RPBE run on SnGe₃O₈ (space group C2/m), +1% uniaxial strain along [001] finished: hole effective mass (harmonic mean over directions) = 1.445 m_e
DFT (PBE) run on WTiN (space group P3m1) finished: electronic DOS in a window of about ±0.2 eV centered on the Fermi energy = 0.404 states/eV per atom, mean magnitude of the group velocity on the Fermi surface = 5.406 10⁵ m/s
revTPSS run on Zr₂WHfSi₄ (space group Pm), on the lattice of HfWTi2Si4 finished: computed energy band gap = 0.00 eV
LAK run on Ti₂ScKO₆ (space group Amm2) finished: CBM effective mass = 1.90 m_e
DFT (PBE) run on Ni₂Pd₂Co₃ (space group R3m), +1.6% biaxial strain in the (0001) plane finished: electronic DOS in a window of about ±0.2 eV centered on the Fermi energy = 1.358 states/eV per atom, spin polarization near the Fermi level = -74.15 %, maximum local spin moment = 1.875 μ_B, strain energy = 7.280 meV atom⁻¹, mean in-plane stress (negative in compression) = 5.579 GPa
DFT (PBEsol) run on half-Heusler TiPtGe (space group F-43m), +2.4% uniaxial strain along [001], other dimensions held (remark: without LO-TO splitting) finished: top zone-centre optical mode = 239 1/cm
PET-OMat-S (machine-learned potential) run on NbCo2Pt (space group P4/mmm), -1% uniaxial strain along [110] finished: V/N = 13.4 A^3/atom
PBE+D3(BJ) run on InGa3Se4 (space group P3m1), -0.75% uniaxial strain along [11-20] finished: mean lateral strain ε_lat = 0.187 %